Calculated properties

Calculations on the reaction HfI4 → HfI3* + I* at a full inhibitor layer of (dimethylamino)trimethylsilane (bound by SiMe3(NMe2) → SiC5H14N* + ½ H2; 1.9 per nm²) on clean Ru(0001) (10 Pa gas pressure, 1.57 nm² cell) with transition-state theory on optB88-vdW//r2SCAN+rVV10 (remark: not checked against measurements; from a constrained structure, not a true saddle; other bonds change too; the inhibitors move aside, over an unknown barrier; the top may be a constrained point on the way into the layer; with estimated vibrations) yield a log10 of the reverse rate constant in s⁻¹ at 250 °C of -10.5. Calculations on the reaction Zr(NMe2)4 → C8H23N4Zr* + H* (by C-H scission; Zr(NMe2)4 = tetrakis(dimethylamido)zirconium) at a full inhibitor layer of aniline (bound by aniline → C6H6N* + ½ H2; 2.0 per nm²) on bare W(110) (1.48 nm² cell, gas at 10 Pa) with transition-state theory on optB88-vdW//r2SCAN+rVV10 (remark: not checked against measurements; with estimated vibrations) yield a log10 of the reverse rate constant in s⁻¹ at 250 °C of 5.0 and a lg of the reactive collision probability at the surface at 250 °C of -5.5. Calculations on the reaction C3H9Si* + H2 → C3H10Si + H* at a full inhibitor layer of chlorotrimethylsilane (bound by SiMe3Cl → SiC3H9* + Cl*; 2.2 per nm²) on clean TiN(100) surface (10 Pa gas pressure, 1.78 nm² cell) with transition-state theory on r2SCAN+rVV10 (remark: this method missed its lab check on layers' densities and losses) yield a log10 of the reverse rate constant in s⁻¹ at 250 °C of 4.3, an E<sub>a</sub> for desorption of the gaseous product (Arrhenius, 250 °C) of 0.80 eV, a base-10 logarithm of the Arrhenius A factor for release of the gaseous product from the surface, in s⁻¹, at 250 °C of 17.1, a decadic logarithm of the rate constant for release of the gaseous product from the surface in s⁻¹ at 250 °C of 9.4 and a lg of the reactive collision probability at the surface at 250 °C of -9.2. Calculations on the reaction [C2F3O2]* + Ru(EtCp)2 → EtCp* + [C2F3O2]Ru(EtCp) (Ru(EtCp)2 = bis(ethylcyclopentadienyl)ruthenium) at a full inhibitor layer of CF3COOH (bound by CF3COOH + OH* → C2O2F3* + H2O; 3.4 per nm²) on non-crystalline SiO<sub>2</sub> with 4.1 surface OH groups per square nanometer (10 Pa gas pressure, 1.45 nm² cell) with transition-state theory on optB88-vdW//r2SCAN+rVV10 (remark: not checked against measurements; from a constrained structure, not a true saddle; one patch of a glass that a learned potential made; the slab has a lower form; with estimated vibrations) yield a log10 of the reverse rate constant in s⁻¹ at 250 °C of 6.1 and a lg of the reactive collision probability at the surface at 250 °C of -29.6. With transition-state theory on HSE06-D3(BJ)//r2SCAN+rVV10, we obtain for the reaction O-H* + TiCl4 → O-TiCl3* + HCl on non-crystalline HfO<sub>2</sub> with 6.7 surface OH groups per square nanometer (10 Pa gas pressure, 1.19 nm² cell) (remark: r2SCAN+rVV10 missed its lab check on sticking probabilities; one patch of a glass that a learned potential made) a log10 of the reverse rate constant in s⁻¹ at 250 °C of 7.9 and a lg of the reactive collision probability at the surface at 250 °C of 0.0. With transition-state theory on rev-vdW-DF2//r2SCAN+rVV10, we obtain for the reaction Mo(CO)6 → Mo(CO)5* + CO* at a full inhibitor layer of (dimethylamino)trimethylsilane (bound by SiMe3(NMe2) → SiC5H14N* + ½ H2; 2.0 per nm²) on clean Mo(110) (10 Pa gas pressure, 1.54 nm² cell) (remark: not checked against measurements; from a constrained structure, not a true saddle; the inhibitors move aside, over an unknown barrier; the rate leaves out the wait in a deeper state, so may be far too fast; the top may be a constrained point on the way into the layer; with estimated vibrations) a log10 of the reverse rate constant in s⁻¹ at 250 °C of -26.1 and a lg of the reactive collision probability at the surface at 250 °C of -11.4. Calculations on the reaction MoCl5 → MoCl4* + Cl* at a full inhibitor layer of acetylacetone (enol) (bound by Hacac → C5H7O2* + ½ H2; 2.7 per nm²) on clean Co(0001) (10 Pa gas pressure, 1.47 nm² cell) with transition-state theory on rev-vdW-DF2//r2SCAN+rVV10 (remark: not checked against measurements; a product has no bond to the surface, and might desorb; each molecule is taken to wait as the bound ion; from a constrained structure, not a true saddle; the top may be a constrained point on the way into the layer; with estimated vibrations) yield a log10 of the reverse rate constant in s⁻¹ at 400 °C of 9.4. With transition-state theory on ωB97M-V//r2SCAN+rVV10, we obtain for the reaction [C4H9O3P]H* + HfCl4 → [C4H9O3P]HfCl3* + HCl at a full inhibitor layer of butylphosphonic acid (bound by BuPO3H2 + OH* → PC4H10O3* + H2O; 5.4 per nm²), less one molecule per cell, on amorphous Al2O3 with 7.2 OH per nm² (1.11 nm² cell, gas at 10 Pa) (remark: not checked against measurements; a chelated product may be lower; one patch of a glass that a learned potential made; the reference layer relaxed to a lower form; the slab has a lower form; with estimated vibrations) a log10 of the reverse rate constant in s⁻¹ at 250 °C of 10.4. Calculations on the reaction [C4H12NSi]H* + MoCl5 → [C4H12NSi]MoCl4* + HCl at a full inhibitor layer of bis(dimethylamino)dimethylsilane (bound by SiMe2(NMe2)2 + 2 H* → SiC4H13N* + C2H7N; 2.0 per nm²) on amorphous WO3 with 4.1 OH per nm² (a model of tungsten's native oxide) (1.46 nm² cell, gas at 10 Pa) with transition-state theory on rev-vdW-DF2//r2SCAN+rVV10 (remark: not checked against measurements; a product has no bond to the surface, and might desorb; one patch of a glass that a learned potential made; other bonds change too; the reference layer relaxed to a lower form; with estimated vibrations) yield a log10 of the reverse rate constant in s⁻¹ at 400 °C of 6.6, an E<sub>a</sub> for desorption of the gaseous product (Arrhenius, 400 °C) of 0.45 eV and a decadic logarithm of the rate constant for release of the gaseous product from the surface in s⁻¹ at 400 °C of 11.4. With transition-state theory on r2SCAN+rVV10, we obtain for the reaction [C5H7O2]* + Hf(NMe2)4 → NMe2* + [C5H7O2]Hf(NMe2)3* (Hf(NMe2)4 = tetrakis(dimethylamido)hafnium) at a full inhibitor layer of acetylacetone (enol) (bound by Hacac → C5H7O2* + ½ H2; 2.7 per nm²), less one molecule per cell, on clean Cu(111) (10 Pa gas pressure, 1.48 nm² cell) (remark: not checked against measurements; a product has no bond to the surface, and might desorb; from a constrained structure, not a true saddle; with estimated vibrations) a log10 of the reverse rate constant in s⁻¹ at 250 °C of 6.9. Calculations on the reaction O-H* + HfCp(NMe2)3 → O-Hf(C5H5)(NMe2)2* + HNMe2 (HfCp(NMe2)3 = (cyclopentadienyl)tris(dimethylamido)hafnium) on hydroxylated m-ZrO<sub>2</sub>(-111), bridging OH coverage 4.5 nm⁻² (10 Pa gas pressure, 1.33 nm² cell) with transition-state theory on optB88-vdW//r2SCAN+rVV10 (remark: r2SCAN+rVV10 missed its lab check on sticking probabilities; a lower, reacted state exists) yield a log10 of the reverse rate constant in s⁻¹ at 250 °C of -11.4 and a lg of the reactive collision probability at the surface at 250 °C of 0.0. Calculations on the reaction N-H* + Mo(NMe2)4 → N-Mo(NMe2)3* + HNMe2 (Mo(NMe2)4 = tetrakis(dimethylamido)molybdenum) at a full inhibitor layer of acetic acid (bound by AcOH + NH2* → C2H3O2* + NH3; 4.3 per nm²) on amorphous Si3N4 with 4.3 NH2 and 4.3 NH per nm² (1.16 nm² cell, gas at 10 Pa) with transition-state theory on optB88-vdW//r2SCAN+rVV10 (remark: not checked against measurements; its edge-sharing tetrahedra may be unusually reactive; its electronic state is in doubt; one patch of a glass that a learned potential made; the slab has a lower form; with estimated vibrations) yield a log10 of the reverse rate constant in s⁻¹ at 250 °C of 9.3.